{"compound": "LaAu₄Ga₃", "space_group": "P4/mmm", "system": "cadmium replacing gallium (CdGa) (5-fold site), 1 out of 12", "method": "PBEsol", "density of states within about 0.4 eV of the Fermi level [states/eV per atom]": 0.443}